Computed values

formula & space group & method & remark & formation energy per atom [eV atom⁻¹] & lab value \\
\hline
BaCO$_3$ (barium carbonate) & Pnma & SevenNet-l3i5 (machine-learned potential) & - & -2.30 & formation enthalpy = -1216 kJ/mol (298 K) \\
Ca1 Co2 Mg9 & P6/mmm & PBEsol & - & 0.11 & - \\
Ba4 K1 O1 Sb3 & I4/mcm & PBEsol & - & -1.47 & - \\
P3 Re1 Ta1 W1 & Cm & vdW-DF-cx & - & -0.52 & - \\
B2 OsZr & - & PBE & - & -0.55 & - \\
Bi3 Ni1 Tb5 & P-62m & PBE & - & -0.69 & - \\
Pd$_2$Si (palladium silicide) & Fm-3m & MACE-MPA-0 (machine-learned potential) & - & -0.63 & Pd2Si (P-62m): formation enthalpy = -240 kJ/mol (298 K) \\
Mo1 Nb1 S2 Se2 & P3m1 & PET-OMAD-S (machine-learned potential) & doubtful: it includes the strain energy of another functional's geometry & -0.91 & - \\
η2-AlCu & - & r2SCAN & doubtful: it includes the strain energy of another functional's geometry & -0.23 & formation enthalpy = -39.9 kJ/mol (η2) \\
Al4 Ni3 Pt1 & Cmmm & SevenNet-0 (machine-learned potential) & - & -0.74 & - \\
GaFe3O6 & R3 & PBEsol & - & -1.46 & - \\
Ag1 Co2 Sn1 & F-43m & MACE-MPA-0 (machine-learned potential) & - & 0.32 & - \\